Simulation summary

PET-OMat-S (machine-learned potential) predicts that Ge3Si2 [R-3m, no. 166] has an E_f of 0.0 eV/atom.

r²SCAN-L predicts that Sn2GeSi5 [P3m1] has an E_f of 0.2 eV/atom.

AM05 gives Hf3ScAg4 [I4mm] (remark: doubtful: it includes the strain energy of another functional's geometry) an E_f of -0.1 eV/atom.

GGA-PBEsol gives TaNb3TiN5 [P3m1] an E_f of -1.4 eV/atom.

HSE06 predicts that LaZn4Ba [F-43m, no. 216] has an E_f of -0.2 eV/atom.

GGA-PBEsol gives Ni3C [R-3c, no. 167] an E_f of 0.0 eV/atom. As measured, Ni3C (hexagonal, R-3c) has a formation enthalpy of 36 kJ/mol (298 K).

r²SCAN gives Al2Ag2Se2TeS [P1, no. 1] an E_f of -0.7 eV/atom.

r²SCAN gives GaAuZr4N2 [P-6m2, no. 187] an E_f of -1.2 eV/atom.